1. aluminum telluride (Al<sub>7</sub>Te<sub>10</sub>) (R32), biaxial ε<sub>∥</sub> = -1%, (10-10) plane: PET-OMat-S (machine-learned potential) volume per atom 33.6 Å^3/atom